Ga4SbAs3 in P-43m, neutral As-on-Sb antisite, 32-atom cell by PBE → mean outward relaxation of the nearest neighbours around the defect -0.121 Å, largest atomic shift in the host crystal 0.121 Å
trigonal AlIn$_{2}$P$_{2}$Sb in P3m1, trigonal, neutral point defect Va$_{In}$ (site 1 of 4), supercell of 36 atoms by PBEsol → mean outward relaxation of the nearest neighbours around the defect -0.478 Å, largest atomic shift in the host crystal 0.582 Å
cubic F$_{6}$SiTl$_{2}$ in Fm-3m, cubic, neutral point defect Va$_{F}$, supercell of 36 atoms by PBEsol → mean outward relaxation of the nearest neighbours around the defect 0.104 Å, largest atomic shift in the host crystal 0.104 Å
trigonal NbSSe$_{3}$W in P3m1, trigonal, neutral point defect Va$_{Se}$ (site 2 of 3), supercell of 24 atoms by rev-vdW-DF2 → mean outward relaxation of the nearest neighbours around the defect -0.050 Å, largest atomic shift in the host crystal 0.062 Å
tetragonal Y$_{2}$RhZn intermetallic in P4/mmm, tetragonal, neutral point defect Va$_{Rh}$, supercell of 32 atoms by PBE → mean outward relaxation of the nearest neighbours around the defect -0.003 Å, largest atomic shift in the host crystal 0.011 Å
trigonal CdHgSeTe in P3m1, trigonal, neutral point defect Hg$_{Cd}$, supercell of 36 atoms by LDA → mean outward relaxation of the nearest neighbours around the defect 0.013 Å, largest atomic shift in the host crystal 0.022 Å
GeSi2C2Sn in P3m1, neutral C vacancy (next to 4 Si), 24-atom cell by PBE → mean outward relaxation of the nearest neighbours around the defect -0.251 Å, largest atomic shift in the host crystal 1.349 Å
C15 ZrZn2 in Fd-3m, neutral Zr vacancy, 24-atom cell by PBEsol → mean outward relaxation of the nearest neighbours around the defect -0.023 Å, largest atomic shift in the host crystal 0.213 Å
ferroelectric LiO$_{3}$Ta in R3c, rhombohedral, neutral point defect Ta$_{Li}$, supercell of 40 atoms by PBE → mean outward relaxation of the nearest neighbours around the defect 0.005 Å, largest atomic shift in the host crystal 0.178 Å
GeSi2 in P3m1, neutral Si-on-Ge antisite (site 2 of 4), 36-atom cell by PBEsol → mean outward relaxation of the nearest neighbours around the defect -0.039 Å, largest atomic shift in the host crystal 0.041 Å
trigonal CHfN$_{2}$Ti$_{2}$ in P3m1, trigonal, neutral point defect Va$_{Ti}$ (next to 6 N), 24-atom supercell at +2.4% (0001) epitaxial strain by PBEsol → mean outward relaxation of the nearest neighbours around the defect 0.103 Å, largest atomic shift in the host crystal 0.105 Å
orthorhombic tungsten molybdenum sulfide (WMo$_{3}$S$_{8}$) in Pmm2, orthorhombic, neutral point defect Va$_{S}$ (site 1 of 4), supercell of 24 atoms by PBE+D3(BJ) → mean outward relaxation of the nearest neighbours around the defect -0.031 Å, largest atomic shift in the host crystal 0.041 Å
trigonal AlAs$_{2}$Ga$_{5}$P$_{4}$ in P3m1, trigonal, neutral point defect Ga$_{P}$ (site 4 of 4), supercell of 36 atoms by PBE → mean outward relaxation of the nearest neighbours around the defect 0.075 Å, largest atomic shift in the host crystal 0.089 Å
CuPt-type AlInP$_{2}$, neutral point defect P$_{In}$, supercell of 28 atoms by PBEsol → mean outward relaxation of the nearest neighbours around the defect -0.097 Å, largest atomic shift in the host crystal 0.229 Å
HfTiN2 in P2/m, neutral Ti vacancy (site 2 of 2), 24-atom cell by PBE → mean outward relaxation of the nearest neighbours around the defect 0.091 Å, largest atomic shift in the host crystal 0.122 Å
trigonal magnesium zinc oxide (MgZnO$_{2}$) in P3m1, trigonal, neutral point defect Va$_{O}$ (site 2 of 8), supercell of 48 atoms by LDA → mean outward relaxation of the nearest neighbours around the defect -0.241 Å, largest atomic shift in the host crystal 0.343 Å
monoclinic Al$_{3}$AsSb$_{2}$ in Cm, monoclinic, neutral point defect As$_{Sb}$, supercell of 30 atoms by r2SCAN → mean outward relaxation of the nearest neighbours around the defect -0.149 Å, largest atomic shift in the host crystal 0.155 Å
monoclinic GeSi$_{7}$ in Pm, monoclinic, neutral point defect Ge$_{Si}$ (site 1 of 7), supercell of 32 atoms by r2SCAN → mean outward relaxation of the nearest neighbours around the defect 0.035 Å, largest atomic shift in the host crystal 0.037 Å
Mg5ZnO6 in P31m, neutral O vacancy (site 2 of 3), 36-atom cell by r2SCAN → mean outward relaxation of the nearest neighbours around the defect 0.004 Å, largest atomic shift in the host crystal 0.021 Å
monoclinic Al$_{4}$As$_{5}$Ga$_{2}$P in Cm, monoclinic, neutral point defect As$_{Al}$ (site 4 of 4), supercell of 36 atoms by PBEsol → mean outward relaxation of the nearest neighbours around the defect 0.128 Å, largest atomic shift in the host crystal 0.132 Å
trigonal Ge$_{3}$Si in P3m1, trigonal, neutral point defect Va$_{Ge}$ (site 9 of 9), supercell of 36 atoms by PBE → mean outward relaxation of the nearest neighbours around the defect -0.622 Å, largest atomic shift in the host crystal 2.332 Å
monoclinic HfCo$_{4}$Al$_{8}$ intermetallic in C2/m, monoclinic, neutral point defect Va$_{Co}$, supercell of 26 atoms by PBEsol → mean outward relaxation of the nearest neighbours around the defect 0.000 Å, largest atomic shift in the host crystal 0.076 Å
tetragonal tantalum phosphide (TaP$_{2}$) in I4/mmm, tetragonal, neutral point defect Ta$_{P}$, supercell of 27 atoms by PBE → mean outward relaxation of the nearest neighbours around the defect 0.021 Å, largest atomic shift in the host crystal 0.282 Å
monoclinic magnesium zinc oxide (Mg$_{3}$Zn$_{2}$O$_{5}$) in C2/m, monoclinic, neutral point defect Va$_{O}$ (next to 2 Mg and 4 Zn), supercell of 30 atoms by PBE → mean outward relaxation of the nearest neighbours around the defect -0.068 Å, largest atomic shift in the host crystal 0.150 Å
tetragonal FeCo$_{6}$Pt intermetallic in P4/mmm, tetragonal, neutral point defect Va$_{Pt}$, supercell of 32 atoms by PBEsol → mean outward relaxation of the nearest neighbours around the defect -0.080 Å, largest atomic shift in the host crystal 0.116 Å
pyrite-type NiS2 in Pa-3, neutral Ni vacancy, 24-atom cell by PBEsol → mean outward relaxation of the nearest neighbours around the defect 0.046 Å, largest atomic shift in the host crystal 0.056 Å
rhombohedral lutetium aluminum oxide (LuAl$_{3}$O$_{6}$) in R3, rhombohedral, neutral point defect Va$_{Al}$ (site 2 of 3), supercell of 40 atoms by r2SCAN → mean outward relaxation of the nearest neighbours around the defect 0.200 Å, largest atomic shift in the host crystal 0.303 Å
orthorhombic tantalum niobium phosphide (TaNbP$_{2}$) in Imm2, orthorhombic, neutral point defect Va$_{Ta}$, supercell of 36 atoms by PBEsol → mean outward relaxation of the nearest neighbours around the defect -0.049 Å, largest atomic shift in the host crystal 0.082 Å
trigonal indium gallium selenide (InGa$_{3}$Se$_{4}$) in P3m1, trigonal, neutral point defect Va$_{Ga}$ (site 3 of 3), supercell of 32 atoms by PBE+D3(BJ) → mean outward relaxation of the nearest neighbours around the defect -0.444 Å, largest atomic shift in the host crystal 0.842 Å
rhombohedral GeS$_{4}$Sb$_{2}$ in R3m, rhombohedral, neutral point defect Ge$_{Sb}$ (site 1 of 2), supercell of 28 atoms by r²SCAN+rVV10 → mean outward relaxation of the nearest neighbours around the defect -0.024 Å, largest atomic shift in the host crystal 0.384 Å
monoclinic GeN$_{2}$OSi in Cm, monoclinic, neutral point defect Va$_{O}$ (next to 2 Ge), supercell of 30 atoms by PBE → mean outward relaxation of the nearest neighbours around the defect -0.263 Å, largest atomic shift in the host crystal 0.294 Å
tetragonal copper hafnium antimonide (CuHf$_{2}$Sb$_{3}$) in P-4m2, tetragonal, neutral point defect Va$_{Hf}$, supercell of 24 atoms by PBE → mean outward relaxation of the nearest neighbours around the defect -0.018 Å, largest atomic shift in the host crystal 0.233 Å